At the PBEsol level, Zr₃IrRhAuZn₃ [P3] shows a N(E) within ~0.4 eV of EF of 0.603 states/eV per atom.
At the r2SCAN+SOC level, Sc3Rh4Ga [R-3m] (remark: doubtful: the average over energy may be far from the value at the Fermi level itself, and can even change the other way) shows a N(E) within ~0.4 eV of EF of 0.302 states/eV per atom.
At the HISS level, a neutral tin vacancy (V_Sn) in SiSn [Fmmm] (32-atom cell) shows a N(E) within ~0.4 eV of EF of 0.154 states/eV per atom.
According to r2SCAN, neutral antisite palladium on the aluminum sublattice (Pd_Al) (12-fold site) in CaPd₄Al₆ [P-6m2] (33-atom cell) has a N(E) within ~0.4 eV of EF of 0.359 states/eV per atom.
At the HSE06 level, a strontium dopant on a barium site (Sr_Ba) in BaMg₂AuAg [I4mm] (1 in 5) shows a N(E) within ~0.4 eV of EF of 0.453 states/eV per atom.
According to HSE12s, neutral antisite boron on the arsenic sublattice (B_As) in Nb₅B₂As [Fmmm] (32-atom cell) has a N(E) within ~0.4 eV of EF of 0.236 states/eV per atom.
According to r2SCAN+D3(BJ)-ATM, S substituting for N in Ca3ZnN [Pm-3m] (1 in 8) has a N(E) within ~0.4 eV of EF of 0.596 states/eV per atom.
At the PBEsol level, Sc substituting for Ti (site 3 of 3) in Ti3CrAl2C2 [P3m1] (1 in 12) shows a N(E) within ~0.4 eV of EF of 0.495 states/eV per atom.